First-principles data

compound & space group & case & functional & remark & result & measured \\
\hline
double perovskite Cs2NaHoCl6 & - & conduction electrons & HSE06 hybrid DFT & - & absolute Seebeck coefficient S(T = 600 K) at doping level N = 1e+18 cm⁻³ -736 μV/K; absolute Seebeck coefficient S(T = 600 K) at doping level N = 1e+19 cm⁻³ -538 μV/K; absolute Seebeck coefficient S(T = 600 K) at doping level N = 1e+20 cm⁻³ -342 μV/K; absolute Seebeck coefficient S(T = 600 K) at doping level N = 1e+21 cm⁻³ -159 μV/K & - \\
Ba2CuPO & P21/m & - & r2SCAN meta-GGA & - & heat capacity per unit mass at constant volume and 298 K 0.305 J/g·K & - \\
hexagonal YMnO3 & P63cm & - & r²SCAN+U and HSE06 & - & maximum longitudinal piezoelectric modulus e 0.37 C/m²; effective d_33 along the optimum direction 1.6 pC/N; largest shear piezoelectric modulus d 3.9 pC/N; magnitude of the piezoelectric charge constant under hydrostatic pressure 0.4 pC/N; maximum longitudinal piezoelectric voltage coefficient g_33* 10.7 mV m/N; square of the maximum thickness-mode electromechanical coupling factor 0.3 % & - \\
CaAg2SiTe4 & I-42m & - & r²SCAN+rVV10 and r²SCAN & - & wavenumber of the most intense infrared band 345 cm-1; integrated IR intensity (strongest peak) 414 km/mol; summed IR intensity ΣI_IR 1411 km/mol; highest longitudinal-optic (LO) polar mode frequency 361 cm-1 & - \\
orthopyroxene ZnSiO3 & - & - & r2SCAN meta-GGA & - & wavenumber shift per unit pressure of the highest-lying mode 3.5 cm-1/GPa; mode Grüneisen parameter of the highest-frequency phonon 0.20; bulk modulus (K) 63 GPa & ZnSiO3 (ilmenite): bulk modulus = 216 GPa (K' assumed 4, static compression XRD) \\
K3NaTh2O6 & C2/c & at T = 300 K & r2SCAN meta-GGA & - & phonon frequency below which 50% of the heat is carried 47 cm-1; phonon frequency below which 90% of the heat is carried 184 cm-1 & - \\
hexagonal ZnIn2S4 & P-3m1 & - & r²SCAN + SOC & The undoped crystal's own electrons and holes change the coefficient by 10 μV/K or more up to 10¹⁹ per cm³ at 600 K and up to 10²⁰ at 900 K, and the second set's often at heavier doping and lower temperature too. Those values, of which some even have their sign reversed, hang on the gap, and on giving electrons and holes the same relaxation time. r2SCAN usually makes a gap too narrow. HSE06 gives these bands a gap of 1.00 eV & undoped Seebeck coefficient at 300 K in the density-of-states scattering model -818 μV/K; undoped Seebeck coefficient at 600 K in the density-of-states scattering model -403 μV/K; undoped Seebeck coefficient at 900 K in the density-of-states scattering model -278 μV/K & - \\
Sr2MgP2 & Cmc21 & - & r²SCAN+rVV10 & - & heat capacity per unit mass at constant volume and 298 K 0.442 J/g·K & - \\
C2H10Li2N2O8S2 & C2/c & - & r²SCAN+rVV10 & - & one-dimensional rms displacement of Li atoms at 0 K 0.082 angstrom; one-dimensional rms displacement of C atoms at 0 K 0.070 angstrom; one-dimensional rms displacement of O atoms at 0 K 0.067 angstrom; one-dimensional rms displacement of N atoms at 0 K 0.067 angstrom; one-dimensional rms displacement of H atoms at 0 K 0.136 angstrom; one-dimensional rms displacement of S atoms at 0 K 0.046 angstrom & - \\
AlGeP & P3m1 & - & r²SCAN + SOC & The undoped crystal's own electrons and holes change the coefficient by 10 μV/K or more up to 10¹⁸ per cm³ at 900 K, and the second set's often at heavier doping and lower temperature too. Those values hang on the gap, and on giving electrons and holes the same relaxation time. r2SCAN usually makes a gap too narrow. HSE06 gives these bands a gap of 1.20 eV & undoped Seebeck coefficient at 600 K in the density-of-states scattering model 424 μV/K; undoped Seebeck coefficient at 900 K in the density-of-states scattering model 240 μV/K & - \\
Sr(OH)Cl·4H2O & P-1 & - & r²SCAN+rVV10 and r²SCAN & - & electron polaron coupling constant α 3.94; stabilisation energy of the electron polaron 193 meV; electron polaron effective mass 1.3 m0; average longitudinal optical (LO) phonon energy 46 meV & - \\
Sr5O(PO4)3 & P63/m & - & HSE06 hybrid DFT & - & ε_inf 2.66; refractive index n 1.63; optical anisotropy Δn 0.018; sub-bandgap reflectance 0.058; clamped-ion polarisability 25.7 Å³ per formula unit & - \\